{"compound": "Si diffusion along the coincidence interface between Cu (111) and the N-terminated (0001) face of WC-type TaN", "system": "4:3 surface unit cells, twist angle 30°, in-plane strain in TaN of -0.6% and -0.6%", "method": "DFT-PBEsol", "remark": "the same calculation in r2SCAN missed its lab check; an idealized interface", "substitutional Si energy relative to the most stable Si site there [eV]": 0.00, "energy of the Si_Cu–v_Cu pair above the most favourable Si configuration there [eV]": 0.43}
{"compound": "β-Si3N4(0001) with 6.0 NH2 and 6.0 NH per nm²", "system": "gain peak (mostly the bend of NH bonded to two Si; the lower in wavenumber of 2 such) in the infrared difference spectrum (after less before, reacting groups only, field normal to the surface, 20 cm-1 line width) of the step Ru(chd)(CO)3 → Ru(chd)(CO)2* + CO (chd = 1,3-cyclohexadiene), 1.5 nm² cell", "method": "r²SCAN+rVV10", "remark": "not checked against measurements; the product may have lower forms", "IR intensity gain per cell, expressed as a single line of equal peak height [km/mol]": 14}
{"compound": "hydroxylated β-Ga2O3(010) surface (5.8 terminal OH nm⁻², 5.8 bridging OH nm⁻²)", "system": "reaction OH* + EtOH → OEt* + H2O (surface group's replacement), surface cell area 1.37 nm²", "method": "r²SCAN+rVV10", "d_Ga-O (new bond, final state) [angstrom]": 1.86}
{"compound": "Ru", "space_group": "P63/mmc", "system": "randomly placed Ag atoms on Ru sites, 3.1 per 100 lattice sites", "method": "DFT-PBEsol", "d_min(Ag–Ag) [angstrom]": 2.65, "shortest Ag–Ru distance [angstrom]": 2.67, "d_min(Ru–Ru) [angstrom]": 2.54}
{"compound": "aluminum substituting for silicon at the Σ3 (111)[1-10] symmetric tilt grain boundary in fluorite NiSi2", "system": "one solute per 0.88 nm² of GB, occupying the Si site that is most compressed", "method": "DFT (r2SCAN)", "remark": "not checked against measurements", "segregation energy E_seg (zero: solute substituting in bulk NiSi2, negative: bound) [eV]": 0.57}
{"compound": "α-cristobalite SiO2(101) with 4.9 single silanols per nm²", "system": "Cl atom (bonded to Mo; accepting an H bond from O; one of 4 alike) of intact adsorbed MoCl5, coverage 0.61 per nm²", "method": "r²SCAN ΔSCF on r²SCAN+rVV10 geometries", "remark": "its lab check passed, but had no case like this", "BE(Cl 2p3/2) relative to E_vac of the surface prior to adsorption (single-line experimental calibration) [eV]": 204.51}
{"compound": "OH-terminated Si(111) (one OH per surface Si atom)", "system": "band of the O-H stretch of OH bonded to Si (5 modes per cell) at the reacting site before the step O-H* + MoO2Cl2 → O-MoO2Cl* + HCl, 1.2 nm² supercell", "method": "DFT-PBEsol", "remark": "not checked against measurements; an idealized termination; rough, from few k-points", "integrated IR absorption intensity per cell, summed over both in-plane polarisations [km/mol]": 310}
{"compound": "AlN", "system": "O_i defect, total magnetic moment 0 μB for q = 0 and 1 μB for q = -1", "method": "DD-r²SCAN + one-dimensional multiphonon theory with HSE06 coupling", "remark": "one charge is never the lowest (negative U); the carrier changes its orbital on the way; one vibration describes it poorly; other routes probably dominate; such values missed their lab check badly, and real capture can be far faster", "direct nonradiative multiphonon hole capture cross section at T = 300 K, initial charge state -1 [cm²]": 4e-20}
{"compound": "antipolar orthorhombic ZrO2 (Pbca) with 3.12% N substitution on the anion sublattice and 1.56% compensating vacancies on the O sublattice", "system": "coherent with the polar phase's (001) plane at 0% biaxial strain, in its own energetically preferred orientation, Zr32O61N2 simulation cell", "method": "DFT (r2SCAN)", "remark": "not checked against measurements", "pseudocubic lattice parameter, shortest axis [angstrom]": 5.075, "intermediate pseudocubic lattice parameter [angstrom]": 5.106, "pseudocubic long-axis length [angstrom]": 5.281}
{"compound": "elementary reaction in which adsorbed [CH3][N]1[Si]2[N]([CH3])[C]12[CH3] forms adsorbed cyclo[C(CH3)(NCH3)N(CH3)Si] on Co(0001)", "method": "rev-vdW-DF2", "remark": "not checked against measurements", "reaction energy with each species adsorbed separately [eV]": 0.75}
{"compound": "gaseous TeOBr", "system": "name: bromooxotellurium", "method": "G0W0@ωB97X-D3(BJ)//ωB97X-D3(BJ)", "remark": "not checked against measurements", "ionization energy of occupied level 13, counted from the highest, degenerate levels grouped [eV]": 19.9, "ionization energy of occupied level 14, counted from the highest, degenerate levels grouped [eV]": 24.7, "ionization energy of occupied level 15, counted from the highest, degenerate levels grouped [eV]": 28.5, "ionization energy of occupied level 16, counted from the highest, degenerate levels grouped [eV]": 29.4}
{"compound": "interstitial H near the interface of SiO2 on the polar faces of Al0.25Ga0.75N", "system": "3.6 Å into the amorphous SiO2 from interface 1, the metal face, (0001), of Al0.25Ga0.75N against SiO2, bonded to 1 O at charge +1, bonded to 1 Si at charge -1, Fermi level at the VBM of Al0.25Ga0.75N, against H2 molecules", "method": "HISS", "remark": "one site in one model; its depth differs with its charge; not checked against measurements", "formation energy, charge state +1 [eV]": -2.74}